[DFT (PBE)] TiGe3O8 in Immm, no. 71: static dielectric constant = 30